Crystal & Symmetry & Method & Remark & Result \\
\hline
CuMg14AlO16 & Pmmm & r2SCAN + spin-orbit coupling & The undoped crystal's own electrons and holes change the coefficient by 10 μV/K or more up to 10¹⁸ per cm³ at 900 K, and the second set's often at heavier doping and lower temperature too. Those values hang on the gap, and on giving electrons and holes the same relaxation time. r2SCAN usually makes a gap too narrow. HSE06 gives these bands a gap of 2.64 eV & relaxation-time-normalized electrical conductivity of the undoped crystal parallel to the a axis at 600 K 8.1e-05 ×10¹⁸ per Ω m s; conductivity-to-relaxation-time ratio (undoped, b direction, 600 K) 6.2e-05 ×10¹⁸ per Ω m s; c-axis electrical conductivity per relaxation time σ/τ of the undoped material at 600 K 5.8e-05 ×10¹⁸ per Ω m s \\
GeAs4Se7 & P-3m1 & r2SCAN + spin-orbit coupling & The undoped crystal's own electrons and holes change the coefficient by 10 μV/K or more up to 10¹⁹ per cm³ at 600 K and up to 10²⁰ at 900 K, and the second set's often at heavier doping and lower temperature too. Those values, of which some even have their sign reversed, hang on the gap, and on giving electrons and holes the same relaxation time. r2SCAN usually makes a gap too narrow. HSE06 gives these bands a gap of 0.66 eV & c-axis electrical conductivity per relaxation time σ/τ of the undoped material at room temperature 0.00016 ×10¹⁸ per Ω m s; c-axis electrical conductivity per relaxation time σ/τ of the undoped material at 600 K 0.033 ×10¹⁸ per Ω m s; c-axis electrical conductivity per relaxation time σ/τ of the undoped material at 900 K 0.24 ×10¹⁸ per Ω m s \\
GeAs$_4$Te$_7$ & P$\bar{3}$m1, #164 & r2SCAN + spin-orbit coupling & The undoped crystal's own electrons and holes change the coefficient by 10 μV/K or more up to 10¹⁸ per cm³ at 300 K, up to 10¹⁹ at 600 K and up to 10²⁰ at 900 K, and the second set's often at heavier doping and lower temperature too. Those values, of which some even have their sign reversed, hang on the gap, and on giving electrons and holes the same relaxation time. r2SCAN usually makes a gap too narrow & relaxation-time-normalized electrical conductivity of the undoped crystal parallel to the a axis at 600 K 2.0 ×10¹⁸ per Ω m s; relaxation-time-normalized electrical conductivity of the undoped crystal parallel to the a axis at 900 K 6.1 ×10¹⁸ per Ω m s; c-axis electrical conductivity per relaxation time σ/τ of the undoped material at room temperature 0.079 ×10¹⁸ per Ω m s; c-axis electrical conductivity per relaxation time σ/τ of the undoped material at 600 K 1.0 ×10¹⁸ per Ω m s \\
BaSrBi$_2$O$_6$ & P2$_1$, #4 & r2SCAN + spin-orbit coupling & The undoped crystal's own electrons and holes change the coefficient by 10 μV/K or more up to 10¹⁸ per cm³ at 600 K and up to 10¹⁹ at 900 K, and the second set's often at heavier doping and lower temperature too. Those values, of which some even have their sign reversed, hang on the gap, and on giving electrons and holes the same relaxation time. r2SCAN usually makes a gap too narrow. HSE06 gives these bands a gap of 1.01 eV & ratio of electrical conductivity to relaxation time at room temperature without doping 3.6e-05 ×10¹⁸ per Ω m s \\
AgAl$_5$Te$_8$ & P$\bar{4}$2m, #111 & r2SCAN + spin-orbit coupling & The undoped crystal's own electrons and holes change the coefficient by 10 μV/K or more up to 10¹⁸ per cm³ at 900 K, and the second set's often at heavier doping and lower temperature too. Those values hang on the gap, and on giving electrons and holes the same relaxation time. r2SCAN usually makes a gap too narrow. HSE06 gives these bands a gap of 1.63 eV & relaxation-time-normalized electrical conductivity of the undoped crystal parallel to the a axis at 600 K 6.1e-05 ×10¹⁸ per Ω m s; c-axis electrical conductivity per relaxation time σ/τ of the undoped material at 600 K 2.3e-05 ×10¹⁸ per Ω m s \\
InTaO3 & C2/m & r2SCAN + spin-orbit coupling & - & ratio of electrical conductivity to relaxation time at 900 K without doping 4e-05 ×10¹⁸ per Ω m s \\
Nb$_5$Ga$_{13}$ & Cmmm, #65 & r2SCAN + spin-orbit coupling & The undoped crystal's own electrons and holes change the coefficient by 10 μV/K or more up to 10²¹ per cm³ at 300 K, up to 10²¹ at 600 K and up to 10²¹ at 900 K, and the second set's often at heavier doping and lower temperature too. Those values hang on the overlap, and on giving electrons and holes the same relaxation time. HSE06 gives these bands no gap & c-axis electrical conductivity per relaxation time σ/τ of the undoped material at room temperature 230 ×10¹⁸ per Ω m s; c-axis electrical conductivity per relaxation time σ/τ of the undoped material at 600 K 230 ×10¹⁸ per Ω m s; c-axis electrical conductivity per relaxation time σ/τ of the undoped material at 900 K 230 ×10¹⁸ per Ω m s \\
ZnInGaO$_4$ & R3m, #160 & r2SCAN + spin-orbit coupling & - & ratio of electrical conductivity to relaxation time at 900 K without doping 0.00019 ×10¹⁸ per Ω m s \\
Cu$_2$ZnSnS$_4$ & P$\bar{4}$2c, #112 & HSE06 + spin-orbit coupling & - & relaxation-time-normalized electrical conductivity of the undoped crystal parallel to the a axis at 600 K 1.9e-05 ×10¹⁸ per Ω m s; c-axis electrical conductivity per relaxation time σ/τ of the undoped material at 600 K 1.8e-05 ×10¹⁸ per Ω m s \\
4H-Ge & P63/mmc & HSE06 + spin-orbit coupling & - & ratio of electrical conductivity to relaxation time at room temperature without doping 3.4e-05 ×10¹⁸ per Ω m s; ratio of electrical conductivity to relaxation time at 600 K without doping 0.019 ×10¹⁸ per Ω m s; ratio of electrical conductivity to relaxation time at 900 K without doping 0.24 ×10¹⁸ per Ω m s \\
3R-GaSe & - & r2SCAN + spin-orbit coupling & - & relaxation-time-normalized electrical conductivity of the undoped crystal parallel to the a axis at 600 K 3.8e-06 ×10¹⁸ per Ω m s; c-axis electrical conductivity per relaxation time σ/τ of the undoped material at 600 K 8.2e-06 ×10¹⁸ per Ω m s; c-axis electrical conductivity per relaxation time σ/τ of the undoped material at 900 K 0.0017 ×10¹⁸ per Ω m s \\
Ba$_2$OTe & P4/nmm, #129 & r2SCAN + spin-orbit coupling & - & relaxation-time-normalized electrical conductivity of the undoped crystal parallel to the a axis at 900 K 3.8e-05 ×10¹⁸ per Ω m s; c-axis electrical conductivity per relaxation time σ/τ of the undoped material at 900 K 1.9e-05 ×10¹⁸ per Ω m s \\
ScInS$_3$ & P2$_1$/m, #11 & r2SCAN + spin-orbit coupling & - & ratio of electrical conductivity to relaxation time at 900 K without doping 2.5e-05 ×10¹⁸ per Ω m s \\
LaBiS3 & P21/m & HSE06 + spin-orbit coupling & - & σ/τ in the direction of maximum conductivity at zero doping and T = 600 K 3.2e-05 ×10¹⁸ per Ω m s; σ/τ (no doping, second principal direction, T = 600 K) 1.2e-05 ×10¹⁸ per Ω m s; undoped electrical conductivity over relaxation time along the third principal axis at 600 K 7.1e-06 ×10¹⁸ per Ω m s \\
BaNiN$_3$ & C2/m, #12 & HSE06 + spin-orbit coupling & - & ratio of electrical conductivity to relaxation time at 900 K without doping 0.00040 ×10¹⁸ per Ω m s \\
Al8C3N4 & R-3m & r2SCAN + spin-orbit coupling & The undoped crystal's own electrons and holes change the coefficient by 10 μV/K or more up to 10²¹ per cm³ at 300 K, up to 10²¹ at 600 K and up to 10²¹ at 900 K, and the second set's often at heavier doping and lower temperature too. Those values, of which some even have their sign reversed, hang on the overlap, and on giving electrons and holes the same relaxation time. r2SCAN can close a real gap. HSE06 gives these bands no gap & c-axis electrical conductivity per relaxation time σ/τ of the undoped material at room temperature 0.043 ×10¹⁸ per Ω m s; c-axis electrical conductivity per relaxation time σ/τ of the undoped material at 600 K 0.043 ×10¹⁸ per Ω m s; c-axis electrical conductivity per relaxation time σ/τ of the undoped material at 900 K 0.043 ×10¹⁸ per Ω m s \\